Computed values

H_i defect in amorphous Ga-Zn oxide, cation ratio Ga:Zn = 5:1, 174-atom sample no. 8 | r2SCAN + transition-state theory (remark: a learned potential made the glass; not checked against measurements) | ratio of proton to deuteron diffusion coefficients at 100 °C 1.3 | ratio of proton to deuteron diffusion coefficients at 200 °C 1.3 | ratio of proton to deuteron diffusion coefficients at 300 °C 1.3 | ratio of proton to deuteron diffusion coefficients at 400 °C 1.3
gaseous SbHCl⁺, singlet, cation of: chlorohydridoantimony | ωB97X-D3(BJ) | stockholder (Hirshfeld) charge on Sb 0.93 e | stockholder (Hirshfeld) charge on H 0.01 e | stockholder (Hirshfeld) charge on Cl 0.06 e